Calculated properties

Dy2MoO6 (space group C2/c) by DFT-r2SCAN -> second-order elastic constant C46 10.2 GPa
V2MoS6 (space group C2/m) by r2SCAN+rVV10 -> second-order elastic constant C11 54.0 GPa, second-order elastic constant C12 15.1 GPa, second-order elastic constant C13 45.1 GPa, second-order elastic constant C22 182 GPa, second-order elastic constant C23 18.6 GPa, second-order elastic constant C33 75.6 GPa
C22H28N2O4 (space group P-1) by r2SCAN+rVV10 -> second-order elastic constant C44 4.5 GPa, second-order elastic constant C55 13.3 GPa, second-order elastic constant C66 7.9 GPa, second-order elastic constant C14 -1.8 GPa, second-order elastic constant C15 13.6 GPa, second-order elastic constant C16 -5.0 GPa
MgCrTeO6 (space group P-31c) by DFT-r2SCAN -> second-order elastic constant C11 318 GPa, second-order elastic constant C12 136 GPa, second-order elastic constant C13 120 GPa, second-order elastic constant C33 286 GPa, second-order elastic constant C44 148 GPa, second-order elastic constant C15 -20.7 GPa